Simulation summary

substitutional chlorine impurity (Cl_O) in an amorphous oxide of In and Ga in the atomic ratio 1:2, averaged over sites, EF = CBM, ½Cl2 and ½O2 references by HSE (remark: a learned potential made the glass; not checked against measurements; some of its traps are shallow in r2SCAN, and may ionise in a larger cell) -> E_form, charge state -1 3.31 eV
substitutional fluorine impurity (F_O) in an amorphous oxide of Ga and Zn in the atomic ratio 1:5, fourfold oxygen site, Zn–O bonds of 1.89, 1.94, 1.96 and 2.19 Å before substitution, εF at the CBM, ½F2 and ½O2 as references by DD-PBE0 (remark: a learned potential made the glass; not checked against measurements; one site in one model; the ion has left its site, so it's more like an interstitial near a neutral vacancy) -> E_form, charge state -1 -0.89 eV
absorbed moisture (a single H2O, molecular or as two -OH groups) in amorphous indium-gallium-zinc oxide with a metal atom ratio of 3:1:2, at a site beside a void where it rests at charge 0 as two hydroxyls, with O bonded to Ga at 1.86 Å, Zn at 2.02 Å, and O bonded to In at 2.11 Å, In at 2.33 Å, Fermi level at the conduction band minimum, against water vapour by HSE (remark: a learned potential made the glass; not checked against measurements, and a related check on crystals missed; without dispersion; one site in one model) -> E_form, charge state 0 -1.32 eV
SiCl3 surface species on a NbSi2(10-12) slab with silicon termination by RPBE//rev-vdW-DF2 (remark: the same calculation in rev-vdW-DF2 missed its lab check) -> E_form (ref. HCl(g), SiH4(g), H2(g)) -2.08 eV
cyclo[CCCH2CHCHCCH2CH]* on Rh(211) by rev-vdW-DF2 (remark: this method missed its lab check) -> reaction energy of formation from gaseous CH4 and gaseous H2 7.67 eV
O interstitial in amorphous In-Ga-Zn-O (In:Ga:Zn = 5:1:3), at a site where it rests at charge 0 as a peroxide ion, with O bonded to In at 2.17 Å, In at 2.21 Å, and O bonded to Zn at 2.00 Å, Zn at 2.07 Å, Zn at 2.19 Å, Fermi level at the conduction band minimum, against ½O2 by HSE (remark: a learned potential made the glass; not checked against measurements, and a related check on crystals missed; one site in one model) -> E_form, charge state 0 0.83 eV, E_form, charge state -2 -1.01 eV
interstitial F in amorphous In-Zn-O with an In/Zn atomic ratio of 2/1, site where it relaxes to a fluoride ion in the -1 charge state, F coordinated to two Zn (1.99, 2.17 Å) and one In (2.55 Å), Fermi level at the CBM, referenced to ½F2 by HSE06 (relaxed in HSE06) (remark: a learned potential made the glass; not checked against measurements; one site in one model) -> E_form, charge state -1 -2.88 eV
Al(Me-amd) adsorbed on Ru(10-11), Me-amd: N,N'-dimethylacetamidinate by r2SCAN+rVV10//rev-vdW-DF2 (remark: the same calculation in rev-vdW-DF2 missed its lab check) -> ΔEf [Al(s), CH4(g), NH3(g), H2(g) reference] 0.95 eV
O interstitial in amorphous In-Ga-Zn-O (In:Ga:Zn = 2:1:1), at a site where it rests at charge 0 as a peroxide ion, with O bonded to In at 2.18 Å, Ga at 2.19 Å, In at 2.24 Å, and O bonded to In at 2.11 Å, Fermi level at the conduction band minimum, against ½O2 by HSE (remark: a learned potential made the glass; not checked against measurements, and a related check on crystals missed; one site in one model) -> E_form, charge state 0 0.87 eV, E_form, charge state -2 -0.70 eV
Rh(acac)(CO) adsorbed on Si-terminated MnP-type RhSi(011) (axes b < a < c), acac: acetylacetonate by optB88-vdW//rev-vdW-DF2 (remark: the same calculation in rev-vdW-DF2 missed its lab check) -> ΔEf [Rh(s), CH4(g), H2O(g), H2(g) reference] 4.70 eV
N on O's site in amorphous In-Ga-Zn oxide (In:Ga:Zn = 5:1:6), at an O site originally bonded to Ga at 1.83 Å, Zn at 1.90 Å, In at 2.20 Å, Fermi level at the conduction band minimum, against ½N2 and ½O2 by r²SCAN (remark: a learned potential made the glass; not checked against measurements, and a related check on crystals missed; a single hole may be bound too weakly; one site in one model) -> E_form, charge state 0 4.47 eV
AlH2 surface species on an Al3Ta(110) slab with aluminum termination by r2SCAN+rVV10//rev-vdW-DF2 (remark: the same calculation in rev-vdW-DF2 missed its lab check) -> formation energy using bulk aluminum and the gas-phase H2 molecule as references -0.18 eV
CHCHO* on Ni(111) by rev-vdW-DF2 (remark: this method missed its lab check) -> E_form (ref. CH4(g), H2O(g), H2(g)) 2.38 eV
incoming H atom adsorbed on Ir(111) with 15.5 Si per nm² already on the surface, slab cell with a surface area of 1.61 nm² by RPBE//rev-vdW-DF2 (remark: the same calculation in rev-vdW-DF2 missed its lab check on clean surfaces) -> formation energy referenced to gas-phase H2 0.10 eV
extra H atom at an interstitial site near the amorphous HfO2/amorphous InGa3Zn2O8 interface, 6.3 Å inside a-InGa3Zn2O8 from interface 1, coordinated by 1 O (q = +1) or by 1 Ga and 1 Zn (q = -1), EF = EV of a-InGa3Zn2O8, H2 molecule reference by r²SCAN (remark: one site in one model; includes a wider rearrangement of the stack; not converged with the cell's size; not checked against measurements) -> E_form(q = +1) -2.66 eV
AlH2(N(CH3)3)/Cu(111) by RPBE//rev-vdW-DF2 (remark: the same calculation in rev-vdW-DF2 missed its lab check; some starts fell apart, so it may be short-lived) -> ΔEf [Al(s), CH4(g), NH3(g), H2(g) reference] 2.79 eV
SiH3 on CH2CHCH2-covered, Si-terminated CoSi2(111) (CH2CHCH2 coverage 6.3 nm⁻²), slab cell with a surface area of 1.12 nm² by optB88-vdW//rev-vdW-DF2 (remark: the same calculation in rev-vdW-DF2 missed its lab check on clean surfaces; the surface itself rearranges; the layer rearranges into a higher form than its reference, and a lower one may exist; the search may have missed a lower arrangement of the layer) -> reaction energy of formation from gaseous SiH4 and gaseous H2 0.19 eV, adsorption energy penalty vs. the clean surface (positive = weaker binding) 0.99 eV
Al/Co-terminated CoAl(110) with adsorbed CH3C(CH)CH3 by optB88-vdW//rev-vdW-DF2 (remark: the same calculation in rev-vdW-DF2 missed its lab check) -> reaction energy of formation from gaseous CH4 and gaseous H2 2.69 eV
CCO* on Pt(111) by rev-vdW-DF2 (remark: this method missed its lab check) -> E_form (ref. CH4(g), H2O(g), H2(g)) 2.95 eV
self-trapped holes (a peroxide at charge +2) in amorphous In-Zn oxide (In:Zn = 1:3), on atoms within a few Å of an O site at the top of the valence band, originally bonded to Zn at 1.90 Å, Zn at 1.92 Å, Zn at 2.01 Å, Zn at 2.06 Å, Fermi level at the conduction band minimum, against the perfect film by HSE06 (relaxed in HSE06) (remark: a learned potential made the glass; not checked against measurements, and a related check on crystals missed; one site in one model) -> E_form, charge state +2 3.09 eV
SiH3SiHSiH3 on the Si-terminated IrSi(011) surface (axes b < a < c) by rev-vdW-DF2 (remark: this method missed its lab check; an adsorbate has partly split; some starts fell apart, so it may be short-lived) -> reaction energy of formation from gaseous SiH4 and gaseous H2 -2.16 eV
HCOO* on O-precovered Mo(110), 6.2 O nm⁻², slab cell with a surface area of 1.12 nm² by r2SCAN+rVV10//rev-vdW-DF2 (remark: the same calculation in rev-vdW-DF2 missed its lab check on clean surfaces) -> E_form (ref. H2O(g), CH4(g), H2(g)) 0.25 eV, adsorption energy penalty vs. the clean surface (positive = weaker binding) 0.36 eV
WO(OH)Cl2 adsorbed on W(110) by RPBE//rev-vdW-DF2 (remark: the same calculation in rev-vdW-DF2 missed its lab check; some starts fell apart, so it may be short-lived) -> ΔEf [W(s), HCl(g), H2O(g), H2(g) reference] -3.46 eV
substitutional fluorine impurity (F_O) in an amorphous oxide of In and Zn in the atomic ratio 5:1, O site, d(O–Zn) = 1.97, 2.01 Å and d(O–In) = 2.16, 2.18 Å in the defect-free cell, EF = E_CBM, chemical potentials from ½F2 and ½O2 by HSE (remark: a learned potential made the glass; not checked against measurements; one site in one model) -> E_form, charge state +1 -1.43 eV, E_form, charge state -1 1.15 eV